Q: What does r²SCAN give for ThPbBr6 [P-31c]?
A: The E_f is -1.76 eV per atom.

Q: What does r²SCAN give for In2AlPSb2 [Pm]?
A: The E_f is -0.27 eV per atom.

Q: What does MS-PBEl give for LaY5SbAs5 [P1] (remark: doubtful: it includes the strain energy of another functional's geometry)?
A: The E_f is -1.55 eV per atom.

Q: What does rVV10 give for a freestanding sheet of In3SeF7 [P3m1] (1 ML)?
A: The E_f is -2.12 eV per atom.

Q: What does GGA-PBEsol give for Ni4Cu3Zn [I4/mmm]?
A: The E_f is -0.02 eV per atom.

Q: What does PET-OMat-S (machine-learned potential) give for Ca3SnGe5P6 [Cm] (remark: doubtful: it includes the strain energy of another functional's geometry)?
A: The E_f is -0.46 eV per atom.

Q: What does HSE06 give for GeSe [R-3m] (remark: doubtful: it includes the strain energy of another functional's geometry)?
A: The E_f is -0.23 eV per atom.
In experiments on GeSe (Pnma), the formation enthalpy is -50.3 kJ/mol (298.15 K).

Q: What does r²SCAN give for W2B3 [Imm2]?
A: The E_f is -0.29 eV per atom.

Q: What does GGA-PBEsol give for CuAu3Li16 [I4/m]?
A: The E_f is -0.22 eV per atom.

Q: What does r2SCAN+D3(BJ) give for Zr3SnSe6Te2 [P1] (remark: doubtful: it includes the strain energy of another functional's geometry)?
A: The E_f is -1.12 eV per atom.

Q: What does SevenNet-0 (machine-learned potential) give for Bi3SbO2S4 [Cm]?
A: The E_f is -0.61 eV per atom.

Q: What does r²SCAN give for VSCl [C2/m] (remark: doubtful: it includes the strain energy of another functional's geometry)?
A: The E_f is -1.29 eV per atom.

Q: What does r2SCAN+D4 give for In6P4SbAs [Pm] (remark: doubtful: it includes the strain energy of another functional's geometry)?
A: The E_f is -0.32 eV per atom.

Task: estimate the r²SCAN result for ScAgAs2 [P4/nmm].
Answer: E_f -0.70 eV per atom

Q: What does rev-vdW-DF2 give for a freestanding sheet of CrOCl (chromium(III) oxychloride) [Pmmn] (1 ML)?
A: The E_f is -1.69 eV per atom.

Q: What does GAM give for Ta2Se3 [P21/m] (remark: doubtful: it includes the strain energy of another functional's geometry)?
A: The E_f is -0.21 eV per atom.

Task: estimate the MACE-MPA-0 (machine-learned potential) result for HfPd8Al2 [Immm].
Answer: E_f -0.73 eV per atom

Task: estimate the GGA-PBEsol result for LaNi2Ga5 [Immm].
Answer: E_f -0.57 eV per atom

Task: estimate the HSE06 result for K2MnI3Cl3 [Fmm2].
Answer: E_f -1.23 eV per atom

Task: estimate the optB88-vdW result for TaNb2WO8 [Imm2] (remark: doubtful: it includes the strain energy of another functional's geometry).
Answer: E_f -2.46 eV per atom

Task: estimate the OFR2 result for Sr2CaRuO6 [Fm-3m] (remark: not the ground state).
Answer: E_f -2.25 eV per atom

Task: estimate the SevenNet-0 (machine-learned potential) result for Ta6SnPb [F4132].
Answer: E_f 0.07 eV per atom

Task: estimate the r²SCAN result for Ta6RhNi [Pm-3].
Answer: E_f -0.21 eV per atom

Task: estimate the PET-OMat-S (machine-learned potential) result for Y2Ni8InSnAl4 [C2/m].
Answer: E_f -0.41 eV per atom

Q: What does PET-MAD-S 1.6 (machine-learned potential) give for Nb2V2N5 [Cm]?
A: The E_f is -1.18 eV per atom.

Task: estimate the GGA-PBEsol result for BaTl2W2O8 [R-3m] (remark: doubtful: two programs disagree under PBEsol).
Answer: E_f -2.10 eV per atom

Task: estimate the PET-OMat-S+D3(BJ) (machine-learned potential) result for In3GaAs4 [Amm2].
Answer: E_f -0.11 eV per atom

Task: estimate the PET-OMat-S (machine-learned potential) result for Fe2PtNi [I-4m2].
Answer: E_f -0.13 eV per atom

Q: What does r²SCAN give for ScAgF4 [P21/c]?
A: The E_f is -3.21 eV per atom.

Task: estimate the r²SCAN result for NbNiGe [Pnma].
Answer: E_f -0.53 eV per atom

Q: What does MS1 give for Zr2AuGe2 [P4/mbm] (remark: doubtful: it includes the strain energy of another functional's geometry)?
A: The E_f is -0.75 eV per atom.

Q: What does MS1 give for SrRuP [P4/nmm] (remark: doubtful: it includes the strain energy of another functional's geometry)?
A: The E_f is -0.80 eV per atom.